When C11H12N2O3S in P-1 is calculated with r2SCAN+rVV10, the average QTAIM atomic volume of C is 8.5 Å³, the average QTAIM atomic volume of H is 5.6 Å³, the average QTAIM atomic volume of O is 15.4 Å³, the average QTAIM atomic volume of N is 16.1 Å³ and the average QTAIM atomic volume of S is 23.7 Å³.